Au<sub>5</sub>Si in Cm, no. 8; DFT-r2SCAN; electrons per atom (filled shells, Au 5d): 9.7; band centre from the Fermi level (filled shells, Au 5d): -4.66 eV; electrons per atom (filled shells, Si 3p): 3.0; band centre from the Fermi level (filled shells, Si 3p): -4.94 eV
In<sub>5</sub>RhYb in P4/mmm, no. 123; DFT-r2SCAN; electrons per atom (filled shells, Yb 5d): 2.3; band centre from the Fermi level (filled shells, Yb 5d): -3.08 eV; electrons per atom (filled shells, Yb 4f): 13.7; band centre from the Fermi level (filled shells, Yb 4f): -0.49 eV; electrons per atom (filled shells, Rh 4d): 8.5; band centre from the Fermi level (filled shells, Rh 4d): -2.44 eV
C<sub>8</sub>H<sub>6</sub>EuNO<sub>8</sub> in P-1, no. 2; r2SCAN+rVV10; electrons per atom (filled shells, N 2p): 2.6; band centre from the valence band top (filled shells, N 2p): -6.85 eV; electrons per atom (filled shells, H 1s): 0.6; band centre from the valence band top (filled shells, H 1s): -6.03 eV; electrons per atom (filled shells, Eu 5d): 1.1; band centre from the valence band top (filled shells, Eu 5d): -4.18 eV
Cu<sub>2</sub>Li<sub>2</sub>CsBr<sub>6</sub> in C2/m, no. 12; r2SCAN+U+rVV10; electrons per atom (filled shells, Cs 5p): 6.0; band centre from the Fermi level (filled shells, Cs 5p): -7.34 eV; electrons per atom (filled shells, Cu 3d): 9.7; band centre from the Fermi level (filled shells, Cu 3d): -2.67 eV; electrons per atom (filled shells, Br 4p): 5.6; band centre from the Fermi level (filled shells, Br 4p): -2.34 eV
PtK<sub>6</sub>As<sub>2</sub> in R-3m, no. 166; r2SCAN+rVV10; electrons per atom (filled shells, As 4p): 4.6; band centre from the Fermi level (filled shells, As 4p): -1.69 eV
AuSnSe2 in R-3m; DFT-r2SCAN; electrons per atom (filled shells, Au 5d): 9.6; band centre from the Fermi level (filled shells, Au 5d): -3.76 eV; electrons per atom (filled shells, Sn 5s): 1.7; band centre from the Fermi level (filled shells, Sn 5s): -6.61 eV; electrons per atom (filled shells, Sn 5p): 1.9; electrons per atom (filled shells, Se 4p): 4.5
In<sub>2</sub>Ag<sub>10</sub>Sr in Fmmm, no. 69; DFT-r2SCAN; electrons per atom (filled shells, Ag 4d): 9.9; band centre from the Fermi level (filled shells, Ag 4d): -4.90 eV; electrons per atom (filled shells, In 5s): 1.2; band centre from the Fermi level (filled shells, In 5s): -6.23 eV; electrons per atom (filled shells, In 5p): 2.7; band centre from the Fermi level (filled shells, In 5p): -3.34 eV
PON in P3<sub>2</sub>, no. 145; DFT-r2SCAN; electrons per atom (filled shells, P 3p): 1.3; band centre from the valence band top (filled shells, P 3p): -7.15 eV; electrons per atom (filled shells, O 2p): 4.8; band centre from the valence band top (filled shells, O 2p): -5.00 eV; electrons per atom (filled shells, N 2p): 4.4; band centre from the valence band top (filled shells, N 2p): -2.82 eV
Ga<sub>16</sub>Ir<sub>7</sub>Sc<sub>6</sub> in Fm-3m, no. 225; DFT-r2SCAN; electrons per atom (filled shells, Ga 4p): 2.2; band centre from the Fermi level (filled shells, Ga 4p): -4.07 eV
Al<sub>2</sub>ZnAu<sub>2</sub>CuSc<sub>2</sub> in P-4m2, no. 115; DFT-r2SCAN; electrons per atom (filled shells, Sc 3d): 2.1; band centre from the Fermi level (filled shells, Sc 3d): -2.54 eV; electrons per atom (filled shells, Cu 3d): 9.7; band centre from the Fermi level (filled shells, Cu 3d): -3.28 eV; electrons per atom (filled shells, Au 5d): 9.5; band centre from the Fermi level (filled shells, Au 5d): -5.70 eV
C<sub>10</sub>H<sub>21</sub>Cl<sub>2</sub>N<sub>3</sub>OPt in P-1, no. 2; r2SCAN+rVV10; electrons per atom (filled shells, N 2p): 3.4; band centre from the valence band top (filled shells, N 2p): -5.76 eV; electrons per atom (filled shells, H 1s): 0.7; band centre from the valence band top (filled shells, H 1s): -5.52 eV; electrons per atom (filled shells, Pt 5d): 8.6; band centre from the valence band top (filled shells, Pt 5d): -1.21 eV
GdGe2Mn2 in I4/mmm; DFT-r2SCAN; electrons per atom (filled shells, Gd 5d): 2.2; band centre from the Fermi level (filled shells, Gd 5d): -2.70 eV; electrons per atom (filled shells, Gd 4f): 7.1; band centre from the Fermi level (filled shells, Gd 4f): -5.54 eV; electrons per atom (filled shells, Mn 3d): 5.6; band centre from the Fermi level (filled shells, Mn 3d): -2.97 eV
Ba2AuInTe5 in Cmc21; r2SCAN+rVV10; electrons per atom (filled shells, In 5p): 1.8; electrons per atom (filled shells, Te 5s): 1.8; band centre from the Fermi level (filled shells, Te 5s): -11.43 eV; electrons per atom (filled shells, Te 5p): 4.7; band centre from the Fermi level (filled shells, Te 5p): -2.89 eV
C<sub>10</sub>H<sub>9</sub>Cl<sub>3</sub>IO<sub>4</sub>S<sub>4</sub> in P-1, no. 2; r2SCAN+rVV10; electrons per atom (filled shells, C 2p): 2.7; band centre from the valence band top (filled shells, C 2p): -5.77 eV; electrons per atom (filled shells, H 1s): 0.6; band centre from the valence band top (filled shells, H 1s): -6.10 eV; electrons per atom (filled shells, O 2p): 4.7; band centre from the valence band top (filled shells, O 2p): -4.38 eV
LaAgS<sub>2</sub>O<sub>8</sub> in P-1, no. 2; DFT-r2SCAN; electrons per atom (filled shells, S 3p): 1.2; band centre from the valence band top (filled shells, S 3p): -7.07 eV; electrons per atom (filled shells, O 2p): 4.8; band centre from the valence band top (filled shells, O 2p): -3.79 eV
WFe22B6 in F-43m; DFT-r2SCAN; electrons per atom (filled shells, W 5d): 5.0; band centre from the Fermi level (filled shells, W 5d): -3.26 eV; electrons per atom (filled shells, Fe 3d): 6.7; band centre from the Fermi level (filled shells, Fe 3d): -2.80 eV; electrons per atom (filled shells, B 2p): 2.9; band centre from the Fermi level (filled shells, B 2p): -4.41 eV
SnPuRbS<sub>3</sub> in P2<sub>1</sub>/m, no. 11; r2SCAN+rVV10; electrons per atom (filled shells, Rb 4p): 6.0; band centre from the valence band top (filled shells, Rb 4p): -11.73 eV; electrons per atom (filled shells, Pu 6d): 2.0; electrons per atom (filled shells, Pu 5f): 5.3; band centre from the valence band top (filled shells, Pu 5f): -0.65 eV; electrons per atom (filled shells, Sn 5s): 1.6
Sn<sub>4</sub>AuPd<sub>2</sub> in C2/m, no. 12; DFT-r2SCAN; electrons per atom (filled shells, Sn 5p): 2.5; band centre from the Fermi level (filled shells, Sn 5p): -3.21 eV
C<sub>7</sub>H<sub>7</sub>AsO<sub>4</sub> in P2<sub>1</sub>/c, no. 14; r2SCAN+rVV10; electrons per atom (filled shells, As 4p): 2.1; band centre from the valence band top (filled shells, As 4p): -3.26 eV; electrons per atom (filled shells, O 2p): 4.8; band centre from the valence band top (filled shells, O 2p): -3.90 eV
HgNO3 in P21; r2SCAN+rVV10; electrons per atom (filled shells, Hg 5d): 9.9; band centre from the valence band top (filled shells, Hg 5d): -4.68 eV; electrons per atom (filled shells, N 2p): 1.8; band centre from the valence band top (filled shells, N 2p): -7.92 eV; electrons per atom (filled shells, O 2p): 4.5; band centre from the valence band top (filled shells, O 2p): -3.37 eV
Rh<sub>3</sub>HfSc<sub>2</sub>Si<sub>3</sub> in Amm2, no. 38; DFT-r2SCAN; electrons per atom (filled shells, Si 3p): 3.0; band centre from the Fermi level (filled shells, Si 3p): -3.48 eV
Rh<sub>20</sub>La<sub>6</sub>P<sub>13</sub> in P-3, no. 147; DFT-r2SCAN; electrons per atom (filled shells, P 3p): 3.4; band centre from the Fermi level (filled shells, P 3p): -5.09 eV
SnAl<sub>2</sub>Au<sub>2</sub> in I4/mmm, no. 139; DFT-r2SCAN; electrons per atom (filled shells, Sn 5p): 2.5; band centre from the Fermi level (filled shells, Sn 5p): -2.95 eV
Cs2ScInI6 in Fm-3m; r2SCAN+rVV10; electrons per atom (filled shells, I 5p): 5.4; band centre from the valence band top (filled shells, I 5p): -2.22 eV
Ga<sub>3</sub>Cu<sub>2</sub>Ti in Cmmm, no. 65; DFT-r2SCAN; electrons per atom (filled shells, Ti 3d): 3.1; band centre from the Fermi level (filled shells, Ti 3d): -1.72 eV; electrons per atom (filled shells, Cu 3d): 9.7; band centre from the Fermi level (filled shells, Cu 3d): -3.46 eV; electrons per atom (filled shells, Ga 4s): 1.1; band centre from the Fermi level (filled shells, Ga 4s): -6.93 eV
In<sub>5</sub>Ag<sub>2</sub>La<sub>4</sub> in P2/m, no. 10; DFT-r2SCAN; electrons per atom (filled shells, In 5s): 1.2; band centre from the Fermi level (filled shells, In 5s): -5.29 eV; electrons per atom (filled shells, In 5p): 2.0; band centre from the Fermi level (filled shells, In 5p): -1.92 eV
Rb<sub>3</sub>AsCl<sub>6</sub> in P2<sub>1</sub>/c, no. 14; r2SCAN+rVV10; electrons per atom (filled shells, Rb 4p): 6.0; band centre from the valence band top (filled shells, Rb 4p): -9.22 eV; electrons per atom (filled shells, As 4s): 2.0; band centre from the valence band top (filled shells, As 4s): -8.85 eV; electrons per atom (filled shells, As 4p): 2.2; electrons per atom (filled shells, Cl 3p): 5.6
Al<sub>2</sub>Cu<sub>5</sub>V in P4/mmm, no. 123; DFT-r2SCAN; electrons per atom (filled shells, V 3d): 4.0; band centre from the Fermi level (filled shells, V 3d): -1.79 eV; electrons per atom (filled shells, Cu 3d): 9.7; band centre from the Fermi level (filled shells, Cu 3d): -3.59 eV; electrons per atom (filled shells, Al 3p): 2.9; band centre from the Fermi level (filled shells, Al 3p): -3.75 eV
HfYBa<sub>2</sub>O<sub>6</sub> in Fm-3m, no. 225; DFT-r2SCAN; electrons per atom (filled shells, O 2p): 5.0; band centre from the Fermi level (filled shells, O 2p): -1.43 eV
Y2AuO4 in I4/mmm; DFT-r2SCAN; electrons per atom (filled shells, Y 4d): 1.2; band centre from the Fermi level (filled shells, Y 4d): -4.59 eV; electrons per atom (filled shells, Au 5d): 9.1; band centre from the Fermi level (filled shells, Au 5d): -4.91 eV; electrons per atom (filled shells, O 2p): 5.0; band centre from the Fermi level (filled shells, O 2p): -4.27 eV
AlCu<sub>2</sub>Y in P6<sub>3</sub>/mmc, no. 194; DFT-r2SCAN; electrons per atom (filled shells, Y 4d): 2.2; band centre from the Fermi level (filled shells, Y 4d): -2.31 eV; electrons per atom (filled shells, Cu 3d): 9.7; band centre from the Fermi level (filled shells, Cu 3d): -3.45 eV; electrons per atom (filled shells, Al 3p): 2.7; band centre from the Fermi level (filled shells, Al 3p): -2.68 eV
SnPb<sub>5</sub>Br<sub>12</sub> in C2/m, no. 12; r2SCAN+rVV10; electrons per atom (filled shells, Br 4p): 5.4; band centre from the valence band top (filled shells, Br 4p): -2.12 eV